DFT results

Crystal, Symmetry, Case, Method, Remark, Result
La₂Pd₄ZnAl₃, C222, -, DFT-PBEsol, -, DOS near EF (about ±0.4 eV) 0.695 states/eV per atom
TaW₃SSe₇, Cm, -, r2SCAN+rVV10, doubtful: the cell's symmetry or starting geometry may have kept it from a lower structure, DOS near EF (about ±0.4 eV) 0.248 states/eV per atom
MnAl, P4/mmm, "point defect Bi_{Mn}, 12.5% Bi substitution", HISS, -, DOS near EF (about ±0.4 eV) 0.319 states/eV per atom; spin polarization near EF -32.16 %; net spin magnetisation per cell 24.32 μB; largest atomic spin magnetic moment 3.857 μB
PtNb₂S₆, -, "neutral point defect Vac_{S} (site 1 of 3) in a sheet, 27 atoms per supercell", DFT (r2SCAN), -, DOS near EF (about ±0.4 eV) 0.254 states/eV per atom
CaPtPdIn, F-43m, "point defect Cd_{Ca}, 1 out of 8", r2SCAN+SOC, -, DOS near EF (about ±0.4 eV) 0.423 states/eV per atom
CsCl-type CoSi, -, "point defect Re_{Co}, 1 out of 16", DFT-PBEsol, -, DOS near EF (about ±0.4 eV) 0.657 states/eV per atom; spin polarization near EF -26.05 %; net spin magnetisation per cell 5.957 μB; largest atomic spin magnetic moment 0.740 μB
Ta₇Mo, Pmmm, "point defect Nb_{Ta} (site 4 of 5), 1 out of 28", HISS, -, DOS near EF (about ±0.4 eV) 0.873 states/eV per atom
Sc2Mo2BC2, P1, -, hybrid DFT (HSE06), -, "DOS near EF (about ±0.4 eV) 0.350 states/eV per atom; energy of mixing ΔE_mix (reference states: Sc₂Mo₂C₃ and Sc₂Mo₂B₃, both in space group C2/m) 24.5 meV per atom"
Zr₄HfTaMo₂C₈, C2/m, -, DFT-PBEsol, -, "DOS near EF (about ±0.4 eV) 0.336 states/eV per atom; energy of mixing ΔE_mix (reference states: Zr₂TaMoC₄ and Zr₂HfMoC₄, both in space group P2/m) -0.785 meV per atom"
L12 PdCu₃, -, "point defect Re_{Pd}, 1 out of 8", HISS, -, DOS near EF (about ±0.4 eV) 0.292 states/eV per atom
Hf₃ZrNb₂N₆, P-6m2, -, optB88-vdW, -, DOS near EF (about ±0.4 eV) 0.339 states/eV per atom
Rh₅Pt₇, C2/m, "point defect Al_{Pt} (next to 6 Pt and 6 Rh), 1 out of 21", optB88-vdW, -, DOS near EF (about ±0.4 eV) 1.470 states/eV per atom
La2Ni4InGa3, P-4m2, -, DFT-PBEsol, -, DOS near EF (about ±0.4 eV) 0.761 states/eV per atom
Mg₂In₉Ga, P4/mmm, "point defect Sn_{In} (site 1 of 4), 11.1% Sn substitution", hybrid DFT (HSE06), -, DOS near EF (about ±0.4 eV) 0.449 states/eV per atom
Sn₈Si₇C, P1, "neutral point defect Vac_{Si} (site 3 of 7), 32 atoms per supercell", DFT (LDA), -, DOS near EF (about ±0.4 eV) 0.196 states/eV per atom
Cu₆Zn₅Ge, P2/m, "neutral point defect Vac_{Cu} (next to 4 Cu, 2 Ge and 6 Zn), 24 atoms per supercell", DFT-PBEsol, -, DOS near EF (about ±0.4 eV) 0.263 states/eV per atom
Cu₇Ge, Fm-3m, "neutral point defect Ge_{Cu} (next to 12 Cu), 32 atoms per supercell", hybrid DFT (HSE06), -, DOS near EF (about ±0.4 eV) 0.218 states/eV per atom
ScCo₂NiC, P4/mmm, "neutral point defect Co_{Ni}, 30 atoms per supercell", DFT (LDA), -, DOS near EF (about ±0.4 eV) 0.687 states/eV per atom
TaNbC₂, P-3m1, -, rev-vdW-DF2, doubtful, DOS near EF (about ±0.4 eV) 0.396 states/eV per atom
Si₃CGe₂, Cm, "neutral point defect Geᵢ, 36 atoms per supercell", BEEF-vdW, -, DOS near EF (about ±0.4 eV) 0.083 states/eV per atom
Ag3O, P-31m, -, hybrid DFT (HSE06), -, DOS near EF (about ±0.4 eV) 0.074 states/eV per atom
OsSi, Pm-3m, "neutral point defect Vac_{Os}, 32 atoms per supercell", TPSS, -, DOS near EF (about ±0.4 eV) 0.256 states/eV per atom
Sc₄ZrCu, P4/mmm, "neutral point defect Vac_{Sc} (12-fold site), 24 atoms per supercell", DFT (r2SCAN), -, DOS near EF (about ±0.4 eV) 1.217 states/eV per atom
Zr₃Ti₃Ge₂P, P-62m, -, DFT-PBEsol, -, DOS near EF (about ±0.4 eV) 0.498 states/eV per atom